Calculated properties

Task: estimate the r²SCAN result for a (101̄0)-oriented surface of BaSr₂MgSi₂O₈ in P3̄m1, no. 164 (a half layer of BaMg termination above 2 O and SrSiO₂, from the bulk band edges).
Answer: electron affinity (EA) -1.43 eV